{"compound": "hydroxylated monoclinic HfO2(-111) slab carrying 2.3 terminal OH groups, 2.3 bridging OH groups and 2.3 H2O molecules per square nanometer of surface", "system": "surface O atom (bonded to H and Hf, and to Zr of the adsorbate; accepting an H bond from O, donating an H bond to O; 0.2 Å below the adsorbate-free surface's top heavy atom) beside reacted Zr(NMe2)4 (turned into C8H26N4Zr (with H2 from the slab, on O)), adsorbate coverage of 0.76 per nm²", "method": "PBEsol ΔSCF on r²SCAN+rVV10 geometries", "remark": "its lab check passed, but had no case like this; other products may be lower", "O 1s binding energy (referenced to the vacuum level of the adsorbate-free surface, calibrated to one measured line) [eV]": 536.34, "O 1s core-level shift with respect to the substrate line [eV]": 1.45}